{"compound": "luzonite-type Ga0.75Al0.25As", "system": "aluminum-site rhodium (RhAl), an ordered alloy", "method": "HSE", "nearest-neighbour distance d_NN of Rh (neighbour: As), charge +2 [Å]": 2.37, "displacement of Rh from the lattice site in charge state +2 [Å]": 0.02, "nearest-neighbour distance d_NN of Rh (neighbour: As), charge +1 [Å]": 2.38, "displacement of Rh from the lattice site in charge state +1 [Å]": 0.10, "nearest-neighbour distance d_NN of Rh (neighbour: As), charge 0 [Å]": 2.37, "displacement of Rh from the lattice site in charge state 0 [Å]": 0.30}
{"compound": "cubic BAs", "system": "boron-site rhodium (RhB)", "method": "r²SCAN", "nearest-neighbour distance d_NN of Rh (neighbour: As), charge +1 [Å]": 2.28, "displacement of Rh from the lattice site in charge state +1 [Å]": 0.07}